Computed values

CrSi3 [P-1] by r2SCAN => formation energy 0.03 eV per atom
Mg2MnWN4 [P21] by r2SCAN => magnetic moment 0.00 μB per atom